DFT results

[r2SCAN+rVV10] bare monoclinic HfO2(001), surface O atom (bonded to 2 Hf, and to Ti of the adsorbate; 0.3 Å above the adsorbate-free surface's top heavy atom; one of 2 alike) beside reacted TiCl4 (split into Cl3Ti (on Hf and O) and Cl (on Hf)), coverage 0.95 per nm² (remark: the surface is metastable, as it has a lower form; other products may be lower): shortest bond length O-Hf = 2.06 Å, longest bond length O-Hf = 2.24 Å, bond length O-Ti (to the adsorbate) = 1.82 Å